Calculated properties

* Tl2InPaCl8 (space group P2/m, monoclinic): r2SCAN+rVV10 shifted to the HSE06 gap onset of direct absorption at 10 per μm 4.38 eV